| Compound | Symmetry | Functional | Remark | Result |
|---|---|---|---|---|
| triclinic barium iron nitride Ba₃Fe₃N₅ | P1̄ | r2SCAN | - | single-crystal elastic constant C24 1.9 GPa; single-crystal elastic constant C25 -2.6 GPa; single-crystal elastic constant C26 8.7 GPa; single-crystal elastic constant C34 2.0 GPa; single-crystal elastic constant C35 -11.0 GPa; single-crystal elastic constant C36 9.7 GPa |
| monoclinic nickel iridium sulfide NiIrS₄ | P2₁/c | r2SCAN | - | single-crystal elastic constant C44 83.7 GPa; single-crystal elastic constant C55 71.2 GPa; single-crystal elastic constant C66 77.2 GPa; single-crystal elastic constant C15 2.1 GPa; single-crystal elastic constant C25 -3.4 GPa; single-crystal elastic constant C35 -22.0 GPa |
| Fe2CuGa | I4/mmm | r2SCAN | - | single-crystal elastic constant C11 201 GPa; single-crystal elastic constant C12 188 GPa; single-crystal elastic constant C13 102 GPa; single-crystal elastic constant C33 226 GPa; single-crystal elastic constant C44 83.5 GPa; single-crystal elastic constant C66 155 GPa |
| Y2MnCrO6 | P21/c | r²SCAN+U | elastically unstable | single-crystal elastic constant C44 119 GPa; single-crystal elastic constant C55 92.5 GPa; single-crystal elastic constant C66 -31.2 GPa; single-crystal elastic constant C15 -12.3 GPa; single-crystal elastic constant C25 5.5 GPa; single-crystal elastic constant C35 -4.4 GPa |
| orthorhombic strontium tin selenide SrSn₃Se₄ | Cmmm | r²SCAN+rVV10 | - | single-crystal elastic constant C11 92.7 GPa; single-crystal elastic constant C12 13.4 GPa; single-crystal elastic constant C13 54.6 GPa; single-crystal elastic constant C22 133 GPa; single-crystal elastic constant C23 13.0 GPa; single-crystal elastic constant C33 90.2 GPa |
| tetragonal Sc₂MgIr₄Al intermetallic | P4/mmm | r2SCAN | - | single-crystal elastic constant C11 315 GPa; single-crystal elastic constant C12 121 GPa; single-crystal elastic constant C13 132 GPa; single-crystal elastic constant C33 296 GPa; single-crystal elastic constant C44 99.5 GPa; single-crystal elastic constant C66 86.5 GPa |
| EuMgGe | Pnma | r2SCAN | - | single-crystal elastic constant C11 96.4 GPa; single-crystal elastic constant C12 23.7 GPa; single-crystal elastic constant C13 27.1 GPa; single-crystal elastic constant C22 98.6 GPa; single-crystal elastic constant C23 38.2 GPa; single-crystal elastic constant C33 65.6 GPa |
| monoclinic SrAu₂GeSe₂S₂ | C2 | r²SCAN+rVV10 | - | single-crystal elastic constant C46 -2.3 GPa |
| orthorhombic Fe₃OF₅ | Pmn2₁ | r²SCAN+U | - | single-crystal elastic constant C44 91.2 GPa; single-crystal elastic constant C55 39.8 GPa; single-crystal elastic constant C66 36.1 GPa |
| Zr2V3Si4 | P21/c | r2SCAN | - | single-crystal elastic constant C11 318 GPa; single-crystal elastic constant C12 120 GPa; single-crystal elastic constant C13 85.3 GPa; single-crystal elastic constant C22 322 GPa; single-crystal elastic constant C23 82.0 GPa; single-crystal elastic constant C33 372 GPa |
| monoclinic NaCaAlF₆·H₂O | P2₁/c | r2SCAN | - | single-crystal elastic constant C46 -4.4 GPa |
| pyroxmangite (manganese(II) metasilicate) | - | r²SCAN+U | - | single-crystal elastic constant C45 -3.6 GPa; single-crystal elastic constant C46 -6.1 GPa; single-crystal elastic constant C56 7.7 GPa |
| triclinic C₁₆H₁₂CdN₁₀O₆ | P1̄ | r²SCAN+rVV10 | - | single-crystal elastic constant C44 4.5 GPa; single-crystal elastic constant C55 5.0 GPa; single-crystal elastic constant C66 10.9 GPa; single-crystal elastic constant C14 0.5 GPa; single-crystal elastic constant C15 -7.9 GPa; single-crystal elastic constant C16 -2.8 GPa |
| orthorhombic Ca₅LaIn₆ intermetallic | Cmmm | r2SCAN | - | single-crystal elastic constant C11 83.6 GPa; single-crystal elastic constant C12 4.6 GPa; single-crystal elastic constant C13 32.1 GPa; single-crystal elastic constant C22 82.8 GPa; single-crystal elastic constant C23 34.5 GPa; single-crystal elastic constant C33 54.2 GPa |
| Ta2Co2Au | P4/mbm | r2SCAN | - | single-crystal elastic constant C11 332 GPa; single-crystal elastic constant C12 138 GPa; single-crystal elastic constant C13 161 GPa; single-crystal elastic constant C33 336 GPa; single-crystal elastic constant C44 110 GPa; single-crystal elastic constant C66 116 GPa |
| monoclinic KTh₂(PO₄)₃ (potassium dithorium phosphate) | C2/c | r2SCAN | - | single-crystal elastic constant C11 167 GPa; single-crystal elastic constant C12 54.0 GPa; single-crystal elastic constant C13 48.8 GPa; single-crystal elastic constant C22 207 GPa; single-crystal elastic constant C23 64.6 GPa; single-crystal elastic constant C33 142 GPa |